aluminum arsenide (AlAs) (F4̄3m, #216), slip by 1/2[11̄0] on the (111) plane, shuffle plane, 3% compression along the slip-plane normal, work done against that constant stress included by r2SCAN (remark: not checked against measurements) → unstable stacking fault energy (relaxed only along the normal) 1255 mJ/m², fraction of the slip at the energy's maximum (relaxed only along the normal) 0.5, greatest restoring stress (relaxed only along the normal) 10.54 GPa
titanium diboride (TiB₂) (P6/mmm, #191), slip by 1/3[112̄0] on the (0001) plane, d = 1.61 Å between the atomic planes on either side of the cut by PBEsol on r2SCAN geometries (remark: not checked against measurements) → unstable stacking fault energy (relaxed only along the normal) 3973 mJ/m²